With RPBE ΔSCF on r2SCAN+rVV10 geometries, we obtain for a surface W atom (bonded to 10 W, and to 3 C of the adsorbate; 0.1 Å above the adsorbate-free surface's top heavy atom) beside intact adsorbed Ru(EtCp)2 on bare W(110) (coverage 0.88 per nm²) (remark: its lab check passed, but had no case like this; partly dissociated, with a bond stretched by over 18%) a BE(W 4f7/2) relative to the Fermi edge with single-line experimental calibration of 31.28 eV and an EB(W 4f7/2) − EB(substrate W 4f7/2) of -0.11 eV.